First-principles data

Task: estimate the PBEsol result for SrBiO2Br (space group Cmcm) (remark: doubtful: it includes the strain energy of another functional's geometry).
Answer: formation energy -2.03 eV/atom

Task: estimate the PBE result for ZnCd3Te2Se2 (space group Fmm2).
Answer: mean interatomic distance between zinc and its 4 nearest neighbouring atoms 2.593 angstrom

Q: What does PBE give for Zr2NbN3(010) (space group Immm) (film thickness 4.5 Å)?
A: The average nearest-neighbour interatomic distance is 2.223 angstrom, the vertical distance between the film's topmost and bottommost nuclei is 2.682 angstrom and the shortest interatomic distance d_min is 2.222 angstrom.

Task: estimate the PBEsol result for the neutral V(As) defect (site 2 of 2) in ordered AlAs0.8Sb0.2 (space group I-4m2) (30-atom supercell, elemental reference states).
Answer: energy of formation 4.00 eV

Task: estimate the HSE06@PBE result for an atomically thin sheet of PAsO4 (space group Pnma) (1 monolayer).
Answer: calculated VBM–CBM gap 6.37 eV

Q: What does vdW-DF-cx give for ordered HfGe0.5Si0.5O4 (space group I-4)?
A: The calculated widest band gap in the vicinity of the Fermi level is 4.273 eV and the calculated HOMO-LUMO gap is 4.273 eV.

Task: estimate the PBEsol result for ordered Ge0.5Si0.5O2(110) (space group I41md) (film thickness 6.5 Å).
Answer: electron affinity χ 5.59 eV

Task: estimate the LDA result for the (11-20) surface of NaLaO2 (space group R-3m) (7.2 Å film).
Answer: specific surface energy 1.15 J m-2

Task: estimate the rev-vdW-DF2 result for an atomically thin sheet of La2GeBr2 (space group R-3m) (2-layer).
Answer: calculated direct gap Eg,dir 0.448 eV

Q: What does MACE-MPA-0 (machine-learned potential) give for MnGaSn (space group P4/nmm)?
A: The softest optical mode frequency at q = 0 (negative if unstable) is 75.24 cm-1.

Q: What does LDA give for CsAsF6(11-20) (space group R-3) (film thickness 3.7 Å)?
A: The specific surface energy is 0.15 J m-2.

Task: estimate the PBE result for ferroelectric LiTaO3 (space group R3c).
Answer: G_VRH 82.08 GPa, isotropic Young's modulus in the Voigt–Reuss–Hill (VRH) scheme 200.7 GPa, elastic modulus C11 218.6 GPa, elastic modulus C12 50.12 GPa, elastic modulus C13 74.70 GPa and elastic modulus C33 256.3 GPa
In the lab, it shows a shear modulus of 92.02 GPa (trigonal, 298 K, Hill average of single-crystal elastic constants), a Young's modulus of 200 GPa (approximate value), a C11 of 233 GPa (trigonal, single crystal), a C12 of 47 GPa (trigonal, single crystal, constant electric field), a C13 of 80 GPa (single crystal, 298 K, constant field) and a C33 of 278.1 GPa (single crystal, 298 K, constant electric field).

Q: What does PBEsol give for the (001) surface of C54 TiSi2 (space group Fddd) (8.6 Å film)?
A: The average DOS within approximately ±0.2 eV of the Fermi level is 0.772 states/eV per atom.

Task: estimate the PBEsol result for Fe4Ni(100) (space group C2/m) (film thickness 5.7 Å).
Answer: work function Φ 4.21 eV

Q: What does PBE+D4 give for ordered InAs0.5Sb0.5(100) (space group Pmn21) (film thickness 4.5 Å) (remark: doubtful: it includes the strain energy of another functional's geometry)?
A: The specific surface energy is 0.49 J m-2.

Task: estimate the HSE06@PBE result for double perovskite Sr2MgWO6(100) (space group I4/m) (film thickness 8.2 Å).
Answer: calculated direct gap Eg,dir 3.722 eV
Experiment gives bulk Sr2MgWO6 (I4/m) an optical gap of 3.6 eV (onset of absorption, approximate).